| Crystal | Symmetry | Functional | Remark | Formation energy [eV atom⁻¹] | observed |
|---|---|---|---|---|---|
| MoC | No. 194 | DFT-LDA | doubtful: it includes the strain energy of another functional's geometry | 0.00 | MoC (phase not stated): formation enthalpy -2 kcal/mol (298 K) |